r²SCAN with HSE06 band edges predicts that Cl on O's site in GaVO4 in C2/m (site 4i at 0.14 0 1.0, in the growth that favours it most) (remark: further charges may be stable) has a formation energy E_f of the defect with charge +1 for a Fermi level at the top of the valence band of -0.68 eV.
r²SCAN with spin–orbit coupling predicts that CaZn₂IrO₆ in C2/c has an Ir orbital magnetic moment (spin quantization axis along [0.95 0 1]) of -0.016 μB and an Ir orbital magnetic moment (spin quantization axis along b) of -0.024 μB.
r²SCAN with HSE06 band edges predicts that Ti on Nb's site in Sr2InNbO6 in P21/c (in the growth that favours it most) (remark: further charges may be stable) has a ΔHf (EF = E_VBM + Eg/2) of 0.02 eV.
GW (G₀W₀@r²SCAN) predicts that AgCuCdSiTe₄ in I4̄ has a calculated bandgap of 1.23 eV.
r²SCAN with HSE06 band edges predicts that a missing Ca atom in CaTi₂O₅ in Pbam (remark: further charges may be stable) has a number of unpaired electrons per defect of charge 0 of 0.00.
r²SCAN predicts that Sc7Pt2Te2 in Imm2 has a Curie–Weiss temperature of 12 K.
r²SCAN+rVV10 predicts that MgCdTe2 in P3m1 has a Mg root mean square displacement (1D RMSD) at 0 K of 0.064 Å, a Cd root mean square displacement (1D RMSD) at 0 K of 0.049 Å and a Te root mean square displacement (1D RMSD) at 0 K of 0.044 Å.
r²SCAN+rVV10 and r²SCAN predicts that ordered BaTe₀.₇₅Se₀.₂₅ in Cmmm has a hole effective mass including the polaron correction of 1.0 m_0.